Computed values

| Crystal | System | Functional | Remark | ΔQ = (Σ m_i ΔR_i²)^½ between charge states -1 and -3 [amu^½ Å] |
|---|---|---|---|---|
| an As vacancy near the interface of HfO2 on Ga-terminated GaAs(001) | 4.7 Å into the GaAs from interface 1, the upper cation-terminated (001) face of GaAs against HfO2, at a site bonded to 4 Ga | HSE06 | one site in one model; the defect moves or rebonds away from this site; not converged with the cell's size; this method missed its lab check; includes rebonding | 13.5 |